Zn2GeSiP4 [I-4], temperature: 300 | Boltzmann equation in the hybrid HSE06 | mean lattice thermal conductivity at 300 K by the Boltzmann equation in HSE06: 30.20 W/(m K) | lattice thermal conductivity in its worst direction at 300 K by the Boltzmann equation in HSE06: 29.70 W/(m K) | ratio of the best direction's lattice thermal conductivity to the worst's at 300 K by the Boltzmann equation in HSE06: 1.03 | mean width of the phonons, as a share of their frequency, at 300 K by the Boltzmann equation in HSE06: 0.72 % | share of the lattice thermal conductivity that is tunnelling between modes at 300 K by the Boltzmann equation in HSE06: 0.29 %
TbBiO3 (terbium bismuth oxide) [R3c], temperature: 300 | Boltzmann equation in the hybrid HSE06 | mean lattice thermal conductivity at 300 K by the Boltzmann equation in HSE06: 4.19 W/(m K) | lattice thermal conductivity in its worst direction at 300 K by the Boltzmann equation in HSE06: 3.80 W/(m K) | ratio of the best direction's lattice thermal conductivity to the worst's at 300 K by the Boltzmann equation in HSE06: 1.16 | mean width of the phonons, as a share of their frequency, at 300 K by the Boltzmann equation in HSE06: 2.92 % | share of the lattice thermal conductivity that is tunnelling between modes at 300 K by the Boltzmann equation in HSE06: 5.91 %
Zr3SnO8 [P2], temperature: 300 | Boltzmann equation in the hybrid HSE06 | mean lattice thermal conductivity at 300 K by the Boltzmann equation in HSE06: 9.15 W/(m K) | lattice thermal conductivity in its worst direction at 300 K by the Boltzmann equation in HSE06: 6.86 W/(m K) | ratio of the best direction's lattice thermal conductivity to the worst's at 300 K by the Boltzmann equation in HSE06: 1.56 | mean width of the phonons, as a share of their frequency, at 300 K by the Boltzmann equation in HSE06: 1.60 % | share of the lattice thermal conductivity that is tunnelling between modes at 300 K by the Boltzmann equation in HSE06: 4.43 %
inverse spinel Fe2NiO4 [Imma], temperature: 300 | Boltzmann equation in the hybrid HSE06 (remark: without scattering by spins) | mean lattice thermal conductivity at 300 K by the Boltzmann equation in HSE06: 27.51 W/(m K) | lattice thermal conductivity in its worst direction at 300 K by the Boltzmann equation in HSE06: 26.58 W/(m K) | ratio of the best direction's lattice thermal conductivity to the worst's at 300 K by the Boltzmann equation in HSE06: 1.07; vs experimental value: Fe2NiO4 (inverse spinel, Fd-3m): thermal conductivity 3.8 W/(m K) (298 K, approximate value)
double perovskite La2NiO6Ti, temperature: 300 | Boltzmann equation in the hybrid HSE06 (remark: without scattering by spins) | mean lattice thermal conductivity at 300 K by the Boltzmann equation in HSE06: 4.08 W/(m K) | lattice thermal conductivity in its worst direction at 300 K by the Boltzmann equation in HSE06: 3.56 W/(m K) | ratio of the best direction's lattice thermal conductivity to the worst's at 300 K by the Boltzmann equation in HSE06: 1.22
ZnMnF6 [R-3], temperature: 300 | Boltzmann equation in the hybrid HSE06 (remark: without scattering by spins) | mean lattice thermal conductivity at 300 K by the Boltzmann equation in HSE06: 3.43 W/(m K) | lattice thermal conductivity in its worst direction at 300 K by the Boltzmann equation in HSE06: 3.10 W/(m K) | ratio of the best direction's lattice thermal conductivity to the worst's at 300 K by the Boltzmann equation in HSE06: 1.33
BaGeSe4Zn [Ama2], temperature: 300, grain: 20 | Boltzmann equation in the hybrid HSE06 | mean lattice thermal conductivity at 300 K by the Boltzmann equation in HSE06: 1.59 W/(m K) | lattice thermal conductivity in its worst direction at 300 K by the Boltzmann equation in HSE06: 1.06 W/(m K) | ratio of the best direction's lattice thermal conductivity to the worst's at 300 K by the Boltzmann equation in HSE06: 1.79 | mean width of the phonons, as a share of their frequency, at 300 K by the Boltzmann equation in HSE06: 2.22 % | share of the lattice thermal conductivity that is tunnelling between modes at 300 K by the Boltzmann equation in HSE06: 5.88 % | mean lattice thermal conductivity in HSE06 at 300 K in grains of 20 nm: 0.692 W/(m K)
Mg2Ga2Te5 [C2], temperature: 300, grain: 50 | Boltzmann equation in the hybrid HSE06 | mean lattice thermal conductivity at 300 K by the Boltzmann equation in HSE06: 3.83 W/(m K) | lattice thermal conductivity in its worst direction at 300 K by the Boltzmann equation in HSE06: 2.86 W/(m K) | ratio of the best direction's lattice thermal conductivity to the worst's at 300 K by the Boltzmann equation in HSE06: 1.76 | mean width of the phonons, as a share of their frequency, at 300 K by the Boltzmann equation in HSE06: 1.03 % | share of the lattice thermal conductivity that is tunnelling between modes at 300 K by the Boltzmann equation in HSE06: 1.45 % | mean lattice thermal conductivity in HSE06 at 300 K in grains of 50 nm: 1.6 W/(m K)
CoCu2O5Si [C2/c], temperature: 300, grain: 50 | Boltzmann equation in the hybrid HSE06 (remark: without scattering by spins) | mean lattice thermal conductivity at 300 K by the Boltzmann equation in HSE06: 1.62 W/(m K) | lattice thermal conductivity in its worst direction at 300 K by the Boltzmann equation in HSE06: 1.06 W/(m K) | ratio of the best direction's lattice thermal conductivity to the worst's at 300 K by the Boltzmann equation in HSE06: 2.27 | mean lattice thermal conductivity in HSE06 at 300 K in grains of 50 nm: 1.4 W/(m K)
dolomite CaMg(CO3)2 [R-3], temperature: 300 | Boltzmann equation in the hybrid HSE06 | mean lattice thermal conductivity at 300 K by the Boltzmann equation in HSE06: 6.98 W/(m K) | lattice thermal conductivity in its worst direction at 300 K by the Boltzmann equation in HSE06: 6.18 W/(m K) | ratio of the best direction's lattice thermal conductivity to the worst's at 300 K by the Boltzmann equation in HSE06: 1.19 | mean width of the phonons, as a share of their frequency, at 300 K by the Boltzmann equation in HSE06: 1.59 % | share of the lattice thermal conductivity that is tunnelling between modes at 300 K by the Boltzmann equation in HSE06: 4.95 %; vs experimental value: thermal conductivity 5.51 W/(m K) (dolomite, 293 K)
Lu2ZrO5 (lutetium zirconium oxide) [Cmcm], temperature: 300 | Boltzmann equation in the hybrid HSE06 | mean lattice thermal conductivity at 300 K by the Boltzmann equation in HSE06: 12.05 W/(m K) | lattice thermal conductivity in its worst direction at 300 K by the Boltzmann equation in HSE06: 9.09 W/(m K) | ratio of the best direction's lattice thermal conductivity to the worst's at 300 K by the Boltzmann equation in HSE06: 1.56 | mean width of the phonons, as a share of their frequency, at 300 K by the Boltzmann equation in HSE06: 1.68 % | share of the lattice thermal conductivity that is tunnelling between modes at 300 K by the Boltzmann equation in HSE06: 2.44 %
BaGe2O5 [Cmce], temperature: 300 | Boltzmann equation in the hybrid HSE06 | mean lattice thermal conductivity at 300 K by the Boltzmann equation in HSE06: 4.09 W/(m K) | lattice thermal conductivity in its worst direction at 300 K by the Boltzmann equation in HSE06: 2.04 W/(m K) | ratio of the best direction's lattice thermal conductivity to the worst's at 300 K by the Boltzmann equation in HSE06: 2.77 | mean width of the phonons, as a share of their frequency, at 300 K by the Boltzmann equation in HSE06: 1.93 % | share of the lattice thermal conductivity that is tunnelling between modes at 300 K by the Boltzmann equation in HSE06: 8.11 %